DFT results

At the r2SCAN level, RbSrCaO6I in R3, rhombohedral (at 10 GPa) shows a lowest optical phonon at the zone centre (negative if imaginary) of 105.5 cm⁻¹, a mean electronic relative permittivity of 3.168, a long-wavelength refractive index (mean over directions) of 1.780 and a birefringence (extraordinary less ordinary index) of -0.005.